DFT results

crystal, space group, case, functional, calculated lowest direct band-gap energy E_dir [eV]
BaCa2Br6, P-31m, "(11-20) surface, 3.7 Å film", HSE06, 5.224
(100)-oriented LiAg3Cl4 surface, No. 121, thickness t = 8.7 Å, HISS+SOC, 4.091